GaAl2AsSb2 [Cm, #8]
functional: N12
remark: doubtful
orientationally averaged electronic relative permittivity εr,∞: 12.53
zero-frequency electronic refractive index (directional average): 3.540

SrCaMo2O8 [I-4, #82]
functional: DFT-PBEsol
orientationally averaged electronic relative permittivity εr,∞: 3.905
zero-frequency electronic refractive index (directional average): 1.976
birefringence n∥ − n⊥ relative to the optic axis: 0.010

SrSiAs2 [I-42d]
functional: DFT-PBEsol
remark: doubtful
orientationally averaged electronic relative permittivity εr,∞: 11.70
zero-frequency electronic refractive index (directional average): 3.421

Na3LiH4Se4 [P2, #3]
functional: DFT (r2SCAN)
orientationally averaged electronic relative permittivity εr,∞: 2.847
zero-frequency electronic refractive index (directional average): 1.687

Ag2Al2S2TeSe [P1, #1]
functional: DFT-PBEsol
remark: doubtful
orientationally averaged electronic relative permittivity εr,∞: 7.248
zero-frequency electronic refractive index (directional average): 2.692

CaMgN12 [F222, #22]
functional: DFT-PBEsol
orientationally averaged electronic relative permittivity εr,∞: 3.284
zero-frequency electronic refractive index (directional average): 1.812

Sr2HfZrO6 [P4/m, #83]
functional: DFT-PBEsol
orientationally averaged electronic relative permittivity εr,∞: 4.564
E_onset (α = 10 μm⁻¹): 4.297 eV
reflectance R at λ = 589 nm: 14.52 %
refractive index at 589 nm: 2.231
k at 589 nm: 0.000
refractive index at 193 nm: 2.650

In2Al3GaP4As2 [C2]
functional: DFT-PBEsol
remark: doubtful
orientationally averaged electronic relative permittivity εr,∞: 10.19
zero-frequency electronic refractive index (directional average): 3.192

Rb2CaZn2SeS3 [Cm, #8]
functional: r²SCAN+D4
orientationally averaged electronic relative permittivity εr,∞: 4.234
zero-frequency electronic refractive index (directional average): 2.058

SrMg5P4 [P-3m1, #164]
functional: HLE16
orientationally averaged electronic relative permittivity εr,∞: 6.826
zero-frequency electronic refractive index (directional average): 2.613
birefringence n∥ − n⊥ relative to the optic axis: 0.062

TiC2O6 [P2_1/c, #14]
functional: EV93
orientationally averaged electronic relative permittivity εr,∞: 4.045
zero-frequency electronic refractive index (directional average): 2.011

MgGa2S2Te2 [P1]
functional: DFT-PBEsol
orientationally averaged electronic relative permittivity εr,∞: 7.371
zero-frequency electronic refractive index (directional average): 2.715

CsIF6 [R-3, #148]
functional: HLE16
orientationally averaged electronic relative permittivity εr,∞: 2.096
zero-frequency electronic refractive index (directional average): 1.448
birefringence n∥ − n⊥ relative to the optic axis: 0.020

RaCaScSbO6 [F-43m, #216]
functional: DFT-PBEsol
orientationally averaged electronic relative permittivity εr,∞: 4.465
zero-frequency electronic refractive index (directional average): 2.113
birefringence n∥ − n⊥ relative to the optic axis: 0.000

Ba2Zn2O2SeTe [P3m1, #156]
functional: DFT-PBEsol
remark: doubtful
orientationally averaged electronic relative permittivity εr,∞: 6.035
zero-frequency electronic refractive index (directional average): 2.457

Cs2HfBr4ClI [I4mm, #107]
functional: DFT-PBEsol
orientationally averaged electronic relative permittivity εr,∞: 3.542
zero-frequency electronic refractive index (directional average): 1.882
birefringence n∥ − n⊥ relative to the optic axis: 0.009

ScGaO3 [R-3, #148]
functional: DFT-PBEsol
orientationally averaged electronic relative permittivity εr,∞: 4.560
zero-frequency electronic refractive index (directional average): 2.135
birefringence n∥ − n⊥ relative to the optic axis: -0.177

Mg3CdSn2O8 [Pm, #6]
functional: r²SCAN+D3(BJ)-ATM
orientationally averaged electronic relative permittivity εr,∞: 3.627
zero-frequency electronic refractive index (directional average): 1.904

Mg2Al2Se3Te2 [P-3m1, #164]
functional: GAM
orientationally averaged electronic relative permittivity εr,∞: 6.561
zero-frequency electronic refractive index (directional average): 2.561
birefringence n∥ − n⊥ relative to the optic axis: -0.137

Li3PS2O2 [Fmm2, #42]
functional: DFT-PBEsol
orientationally averaged electronic relative permittivity εr,∞: 3.700
zero-frequency electronic refractive index (directional average): 1.924

Mg2GaPN4 [Pmn2_1, #31]
functional: r²SCAN+D3(BJ)-ATM
orientationally averaged electronic relative permittivity εr,∞: 4.345
zero-frequency electronic refractive index (directional average): 2.084

La7LuSi8O28 [P1, #1]
functional: DFT-PBEsol
orientationally averaged electronic relative permittivity εr,∞: 3.625
zero-frequency electronic refractive index (directional average): 1.904

MgZnS2 [P3m1, #156]
functional: DFT-PBEsol
orientationally averaged electronic relative permittivity εr,∞: 5.044
zero-frequency electronic refractive index (directional average): 2.246
birefringence n∥ − n⊥ relative to the optic axis: -0.019

Be2Ge2PAs3 [C2, #5]
functional: r²SCAN+D3(BJ)-ATM
orientationally averaged electronic relative permittivity εr,∞: 10.77
zero-frequency electronic refractive index (directional average): 3.281

RbScTl2Cl6 [R3, #146]
functional: DFT-PBEsol
orientationally averaged electronic relative permittivity εr,∞: 3.335
zero-frequency electronic refractive index (directional average): 1.826

CsAuZnSe2 [Cmme]
functional: AK13
orientationally averaged electronic relative permittivity εr,∞: 4.635
zero-frequency electronic refractive index (directional average): 2.153

ZnCdSi2As4 [I-4, #82]
functional: DFT-PBEsol
remark: doubtful
orientationally averaged electronic relative permittivity εr,∞: 13.73
zero-frequency electronic refractive index (directional average): 3.705

Y3In3Se2S4 [P1, #1]
functional: DFT-PBEsol
remark: doubtful
orientationally averaged electronic relative permittivity εr,∞: 10.04
zero-frequency electronic refractive index (directional average): 3.168

MgNiO3 [R-3, #148]
functional: DFT-PBEsol
remark: doubtful
orientationally averaged electronic relative permittivity εr,∞: 9.383
zero-frequency electronic refractive index (directional average): 3.063

Ge3SeTe2 [P3m1, #156]
functional: DFT (LDA)
remark: doubtful
orientationally averaged electronic relative permittivity εr,∞: 31.33
zero-frequency electronic refractive index (directional average): 5.597

NaAg3ZrSe3S [R3m, #160]
functional: DFT-PBEsol
orientationally averaged electronic relative permittivity εr,∞: 5.908
zero-frequency electronic refractive index (directional average): 2.431

CaZnP [C2/m, #12]
functional: DFT-PBEsol
remark: doubtful
orientationally averaged electronic relative permittivity εr,∞: 11.60
zero-frequency electronic refractive index (directional average): 3.406